Computed values

* Bi₄GeSe₇ (P-3m1, No. 164): rev-vdW-DF2 formation energy -0.36 eV/atom
* AsIn₃Se₄Zn (R3m, No. 160): DFT-r2SCAN formation energy -0.67 eV/atom
* CsNiO₂ (Cmce, No. 64): r2SCAN+U formation energy -1.19 eV/atom
* Lu₂O₆U (C2/c, No. 15): DFT-r2SCAN formation energy -3.66 eV/atom